Computed values

## RbNaAuBi (Ama2)
PBEsol results
remark: without LO-TO splitting
top optical phonon: 154 cm-1